DFT results

Task: estimate the WC result for HfCuGa2 intermetallic (Cmcm).
Answer: density of states within about 0.2 eV of the Fermi level 0.477 states/eV per atom

Task: estimate the r²SCAN result for In2CuSb (indium copper antimonide) (Amm2) (remark: doubtful).
Answer: density of states within about 0.2 eV of the Fermi level 0.293 states/eV per atom

Task: estimate the r²SCAN result for Ca6IrO (calcium iridium oxide) (P-31m) (remark: doubtful: the average over energy may be far from the value at the Fermi level itself, and can even change the other way).
Answer: density of states within about 0.2 eV of the Fermi level 0.606 states/eV per atom

Q: What does TPSS give for Hf5Ru3 intermetallic (P4/mmm) (cell parameters taken from Ti5Ru3)?
A: The density of states within about 0.2 eV of the Fermi level is 0.548 states/eV per atom.